Computed values

| Crystal | Symmetry | System | Functional | Result |
|---|---|---|---|---|
| ZrW2 | Fd-3m | (331) surface | DFT (r2SCAN) | surface energy per unit area 3.27 J m-2 |
| Mg₇Mo₁₆O₃₂Pb | I4̄2m, #121 | - | r²SCAN+U | total magnetic moment per atom 0.00 Bohr magnetons per atom |